First-principles data

We ran PET-OMat-S (machine-learned potential) on MgZnGa (space group I4mm) (remark: doubtful: it relaxed to a cell whose proportions differ from the given one's by over 8%) and found that its mean atomic volume is 19 Å^3/atom.
When titanium tritelluride (space group P4/mmm) (+2% biaxial strain parallel to (110), zero out-of-plane strain) is calculated with DFT (r2SCAN), the net magnetic moment μ is 0.5 μB per atom.
We ran hybrid DFT (HSE06) on AlNbO4 (space group P21212) and found that its computed minimum direct band gap is 4.106 eV.
We ran DFT-LDA on BaRhCoSnSi (space group Imm2) and found that its electronic density of states near the Fermi level (within about 0.2 eV) is 0.389 states/eV per atom.